{"formula": "LiMnCrF6", "sg": "R3", "xc": "DFT (r2SCAN)", "total magnetic moment per atom [μB/atom]": 0.22, "experimental value": "LiMnCrF6 (phase not stated): saturation moment per atom = 0.456 μB (4.2 K)"}